Simulation summary

melt-quenched amorphous Sn₀.₅₁Al₀.₃₁In₀.₁₈O₁.₇₅₅ / r²SCAN+rVV10 (remark: a learned potential made the glass) / dens.: 5.906 g/cc / elastic modulus: 139 GPa / mean number of nearest neighbours around a cation: 5.56 / average bond length d_avg: 2.022 Å / per-atom formation energy: -2.17 eV atom⁻¹
a-Al₁₆Ti₁₉Zr₆₅ / r2SCAN (remark: a learned potential made the glass) / dens.: 5.746 g/cc / CN_avg: 12.2 / average bond length d_avg: 3.092 Å / per-atom formation energy: -0.0369 eV atom⁻¹
melt-quenched amorphous Hf₀.₅₃Al₀.₄₇O₁.₇₆₅ / r²SCAN+rVV10 (remark: a learned potential made the glass) / dens.: 7.025 g/cc / elastic modulus: 153 GPa / mean number of nearest neighbours around a cation: 5.59 / average bond length d_avg: 1.990 Å / per-atom formation energy: -3.50 eV atom⁻¹
melt-quenched amorphous Si₀.₆₉La₀.₂₅Zr₀.₀₆O₁.₈₇₅ / r²SCAN+rVV10 (remark: a learned potential made the glass) / dens.: 3.615 g/cc / elastic modulus: 68.4 GPa / mean number of nearest neighbours around a cation: 4.86 / average bond length d_avg: 1.985 Å / per-atom formation energy: -3.21 eV atom⁻¹
melt-quenched amorphous Ge₃₉S₂₂Sb₁₂Se₂₇ / r²SCAN+rVV10 (remark: a learned potential made the glass) / dens.: 4.495 g/cc / elastic modulus: 30.7 GPa / CN_avg: 2.92 / average bond length d_avg: 2.468 Å / per-atom formation energy: -0.140 eV atom⁻¹
amorphous As46Ge23Se31 / r²SCAN+rVV10 (remark: a learned potential made the glass) / dens.: 4.651 g/cc / elastic modulus: 27.4 GPa / CN_avg: 2.92 / average bond length d_avg: 2.453 Å / per-atom formation energy: -0.0169 eV atom⁻¹
melt-quenched amorphous Si₀.₇₅Sr₀.₂₅OxNy (N/(N+O) = 0.19) / r²SCAN+rVV10 (remark: a learned potential made the glass) / dens.: 3.101 g/cc / elastic modulus: 84.3 GPa / mean number of nearest neighbours around a cation: 4.62 / average bond length d_avg: 1.993 Å / per-atom formation energy: -2.69 eV atom⁻¹
melt-quenched amorphous Si₀.₂₈La₀.₂₇Al₀.₂₃B₀.₂₂O₁.₆₄ / r²SCAN+rVV10 (remark: a learned potential made the glass) / dens.: 3.798 g/cc / elastic modulus: 74.3 GPa / mean number of nearest neighbours around a cation: 4.87 / average bond length d_avg: 2.021 Å / per-atom formation energy: -3.19 eV atom⁻¹
melt-quenched amorphous Ta₀.₅₁Ti₀.₃₆Si₀.₁₃O₂.₂₅₅ / r²SCAN+rVV10 (remark: a learned potential made the glass) / dens.: 5.841 g/cc / elastic modulus: 102 GPa / mean number of nearest neighbours around a cation: 5.39 / average bond length d_avg: 1.908 Å / per-atom formation energy: -3.10 eV atom⁻¹
amorphous Ge17Te45Se38 / r²SCAN+rVV10 (remark: a learned potential made the glass) / dens.: 4.963 g/cc / elastic modulus: 17.1 GPa / CN_avg: 2.41 / average bond length d_avg: 2.553 Å / per-atom formation energy: -0.0369 eV atom⁻¹
amorphous Si64Zr17Ca10Al9 oxynitride with 28% N / r²SCAN+rVV10 (remark: a learned potential made the glass) / dens.: 3.120 g/cc / elastic modulus: 105 GPa / mean number of nearest neighbours around a cation: 4.52 / average bond length d_avg: 1.884 Å / per-atom formation energy: -2.55 eV atom⁻¹
melt-quenched amorphous As₃₅Ge₁₅Te₅₀ / r²SCAN+rVV10 (remark: a learned potential made the glass) / dens.: 5.267 g/cc / elastic modulus: 20.4 GPa / CN_avg: 2.70 / average bond length d_avg: 2.614 Å / per-atom formation energy: 0.0862 eV atom⁻¹
a-Al₂₉Ni₂₁W₅₀ / r2SCAN (remark: a learned potential made the glass) / dens.: 12.77 g/cc / CN_avg: 12.4 / average bond length d_avg: 2.747 Å / per-atom formation energy: 0.0626 eV atom⁻¹
melt-quenched amorphous Ga₀.₃₆In₀.₃₂Zn₀.₃₂O₁.₃₄ / r²SCAN+rVV10 (remark: a learned potential made the glass) / dens.: 5.806 g/cc / elastic modulus: 101 GPa / mean number of nearest neighbours around a cation: 4.74 / average bond length d_avg: 2.015 Å / per-atom formation energy: -1.78 eV atom⁻¹
amorphous Zr39Ti32La29 oxide / r²SCAN+rVV10 (remark: a learned potential made the glass) / dens.: 5.317 g/cc / elastic modulus: 113 GPa / mean number of nearest neighbours around a cation: 6.43 / average bond length d_avg: 2.199 Å / per-atom formation energy: -3.62 eV atom⁻¹
melt-quenched amorphous Hf₀.₇₄Y₀.₁₅Ti₀.₁₁O₁.₉₂₅ / r²SCAN+rVV10 (remark: a learned potential made the glass) / dens.: 8.379 g/cc / elastic modulus: 145 GPa / mean number of nearest neighbours around a cation: 6.40 / average bond length d_avg: 2.123 Å / per-atom formation energy: -3.72 eV atom⁻¹
amorphous Fe53Co21Zr19B7 / r2SCAN (remark: a learned potential made the glass) / dens.: 7.530 g/cc / CN_avg: 12.3 / average bond length d_avg: 2.657 Å / per-atom formation energy: -0.00419 eV atom⁻¹
amorphous Si86Mg14 oxynitride with 69% N / r²SCAN+rVV10 (remark: a learned potential made the glass) / dens.: 2.895 g/cc / elastic modulus: 190 GPa / mean number of nearest neighbours around a cation: 4.10 / average bond length d_avg: 1.783 Å / per-atom formation energy: -1.60 eV atom⁻¹
amorphous Al57Ti29Hf14 oxide / r²SCAN+rVV10 (remark: a learned potential made the glass) / dens.: 4.567 g/cc / elastic modulus: 150 GPa / mean number of nearest neighbours around a cation: 5.25 / average bond length d_avg: 1.908 Å / per-atom formation energy: -3.33 eV atom⁻¹
melt-quenched amorphous Zr₀.₆₇Hf₀.₃₃O₂ / r²SCAN+rVV10 (remark: a learned potential made the glass) / dens.: 6.859 g/cc / elastic modulus: 140 GPa / mean number of nearest neighbours around a cation: 6.53 / average bond length d_avg: 2.124 Å / per-atom formation energy: -3.68 eV atom⁻¹
a-B₂₅Co₁₆Fe₅₉ / r2SCAN (remark: a learned potential made the glass) / dens.: 7.433 g/cc / CN_avg: 12.1 / average bond length d_avg: 2.430 Å / per-atom formation energy: -0.00248 eV atom⁻¹
melt-quenched amorphous Zr₀.₇₉Si₀.₂₁O₂ / r²SCAN+rVV10 (remark: a learned potential made the glass) / dens.: 4.884 g/cc / elastic modulus: 120 GPa / mean number of nearest neighbours around a cation: 5.93 / average bond length d_avg: 2.063 Å / per-atom formation energy: -3.49 eV atom⁻¹
melt-quenched amorphous As₂₇Ge₄₀Te₃₃ / r²SCAN+rVV10 (remark: a learned potential made the glass) / dens.: 5.230 g/cc / elastic modulus: 32.4 GPa / CN_avg: 3.09 / average bond length d_avg: 2.579 Å / per-atom formation energy: 0.0793 eV atom⁻¹
melt-quenched amorphous Al₀.₆₅Sr₀.₃₅O₁.₃₂₅ / r²SCAN+rVV10 (remark: a learned potential made the glass) / dens.: 3.575 g/cc / elastic modulus: 87.4 GPa / mean number of nearest neighbours around a cation: 5.02 / average bond length d_avg: 2.160 Å / per-atom formation energy: -3.26 eV atom⁻¹